Simulation summary

bixbyite In2O3 (Ia-3), vacancy of O, charge +1, spin 1/2, about C1 symmetry, nucleus: In with 5 O at 2.11 to 2.16 Å, 4.06 Å from the atom with the most spin
functional: DD-PBE0 on HSE06 geometries
remark: probably depends on the cell's size
e²Qq/h of ¹¹⁵In: 225 MHz
Voronoi spin population of the atom: 0.092 electrons

InGaZnO₄ (P2/m), vacancy–H defect pair (V_In–Hᵢ), Ga and Zn ordered in rows, charge -1, spin 1/2, on the In site with 6 O at a mean 2.19 Å, about Cs symmetry, nucleus: In with 6 O at 2.10 to 2.27 Å, 2.23 Å from the atom with the most spin, mean of 2 alike
functional: HSE06
e²Qq/h of ¹¹⁵In: 158 MHz
ηQ: 0.50
Voronoi spin population of the atom: -0.005 electrons
net s-electron spin within the atom's projector augmented-wave sphere: -0.003 electrons
site-projected net spin of p character (PAW sphere): -0.005 electrons